DFT results

[DFT-PBEsol] MoZnInF6 (P312, No. 149): largest local spin magnetic moment μ_spin = 1.916 Bohr magnetons
[DFT-HSE06] Zr3AlC2 MAX phase (P63/mmc), Ru substituting for Al, 1 in 6: density of states N(E) averaged over approximately E_F ± 0.4 eV = 0.279 states/eV per atom
[DFT (LDA)] tin ditelluride (P6_3mc, No. 186), S_Te center (site 1 of 2), 1 in 16: density of states N(E) averaged over approximately E_F ± 0.4 eV = 0.530 states/eV per atom
[GAM] Sc3Hf2N4 (C2/m, No. 12): density of states N(E) averaged over approximately E_F ± 0.4 eV = 0.350 states/eV per atom
[PBEsol+DMFT] rhombohedral Mn5Al8, Cr_Al center (next to 9 Al and 3 Mn), 1 in 16: largest lasting magnetic moment of any d shell in the paramagnetic regime = 2.149 Bohr magnetons, instantaneous d-shell moment (maximum over sites) = 2.805 Bohr magnetons
[DFT-r2SCAN] Rh2Al5 (P6_3/mmc, No. 194), Zn_Al center (next to 8 Al and 4 Rh), 1 in 20: density of states N(E) averaged over approximately E_F ± 0.4 eV = 0.230 states/eV per atom
[PET-OMAD-S (machine-learned potential)] W2Mo2GeSi7 (Cm), neutral Si vacancy (next to 2 Mo, 5 Si and 3 W), 36-atom cell, from the pure elements: formation enthalpy = 2.2 eV
[TM] PtPd5 (C2/m), (010) surface, 12.4 Å film: electron work function = 4.9 eV
[DFT-HSE06] W2MoSiC4 (P3m1, No. 156), (11-20) face, 4.7 Å film: computed E_g = 0.5 eV
[DFT-r2SCAN] Al2V2O7 (C2/c, No. 15): a = 6.466 Å, b-axis lattice constant = 8.013 Å, c = 10.09 Å, calculated density = 3.560 g/cc, mean NN distance = 1.771 Å, conventional unit cell angle β = 107.0 deg
[SOGGA] YPt2Sn (P6_3/mmc, No. 194), (10-10) face, 11.7 Å film (remark: doubtful: it includes the strain energy of another functional's geometry): surface energy σ = 1.9 J/m^2
[DFT (LDA)] SC16 gallium arsenide (Pa-3, No. 205), Sn_Ga center, 1 in 32 (remark: doubtful: it includes the strain energy of another functional's geometry): ΔE_sub = 0.7 eV
[DFT-PBEsol] Ca8Mg2In (Imm2, No. 44), (010) face, 8.8 Å film: computed E_g = 0.0 eV
[DFT-HSE06] Fe5Pt4Pd (P4/mmm, No. 123), (110) face, 3.8 Å film (remark: doubtful: the cells may be in different spin or electronic states, so their differences needn't come from the stated change): electron work function = 4.9 eV
[MACE-MPA-0 (machine-learned potential)] V5Se4 (I4/m, No. 87): atomic volume = 16 Å3/atom
[MACE-MPA-0 (machine-learned potential)] Li2Mn2TiSe6 (P-31m): Hill-averaged shear modulus G_H = 20.48 GPa, Hill Young's modulus E_H = 52.91 GPa, elastic constant C11 = 78.08 GPa, elastic constant C12 = 34.22 GPa, elastic constant C13 = 24.71 GPa, elastic constant C33 = 62.54 GPa